## FeMnCr₂O₆ (space group C2/c, monoclinic)
PBE+U results
formation energy from the elements: -1.83 eV atom⁻¹